Simulation summary

BaNaAs (P-62m, no. 189) by r2SCAN → energy of formation -1.1 eV/atom
Ta2AgKO6 (R32, no. 155) by r2SCAN → energy of formation -2.6 eV/atom
BiEuBa2O6 (R-3, no. 148) by HSE06 → energy of formation -2.3 eV/atom
MoScO3 (R3c, no. 161) by r2SCAN+U → energy of formation -2.9 eV/atom
HfZrV4 (F-43m) by PBEsol → energy of formation 0.0 eV/atom
Sc5B6C6 (P-31m, no. 162) by PBE → energy of formation -0.5 eV/atom
CoRb2F4 (I4/mmm, no. 139) by r2SCAN+U → energy of formation -2.8 eV/atom
HgBi2F8 (C2/m, no. 12) by r2SCAN → energy of formation -2.3 eV/atom
SnRhTh (P-62m, no. 189) by r2SCAN → energy of formation -1.0 eV/atom
Ga6Ir6Y5 (Im-3m, no. 229), spin-paired calculation by r2SCAN → energy of formation -0.7 eV/atom
RbLiBeCl4 (I-4) by PBE → energy of formation -1.8 eV/atom
ReP2O7 (Pnnm, no. 58) by r2SCAN → energy of formation -2.0 eV/atom